First-principles data

r²SCAN predicts that NbPtYZn [Pm, No. 6] has an electronic DOS in a window of about ±0.2 eV centered on the Fermi energy of 0.798 states/eV per atom and a ⟨vF⟩ of 2.737 10⁵ m/s.
PBE+D3(BJ) predicts that B2 AgMg [Pm-3m] has an electronic DOS in a window of about ±0.2 eV centered on the Fermi energy of 0.264 states/eV per atom and a ⟨vF⟩ of 13.53 10⁵ m/s.
RPBE gives a sheet of TaWS3Se (+2% uniaxial strain in its plane, at right angles to a shortest lattice vector) an electronic DOS in a window of about ±0.2 eV centered on the Fermi energy of 0.468 states/eV per atom.
GGA-PBE gives AgCo [P-6m2, No. 187] an electronic DOS in a window of about ±0.2 eV centered on the Fermi energy of 1.077 states/eV per atom, a ⟨vF⟩ of 3.214 10⁵ m/s, a spin polarization ratio near the Fermi energy of -72.63 % and a highest spin moment of any atom of 1.763 μ_B.